First-principles data

Q: What does r²SCAN with HSE06 band edges give for Si on Mg's site in Mg2Si2AsP3 in C2?
A: The double donor level (+2/+1) above E_v is 1.22 eV, the double donor level (+2/+1) below E_c is 0.71 eV, the donor level (+1/0) above E_v is 1.55 eV and the donor level (+1/0) below E_c is 0.38 eV.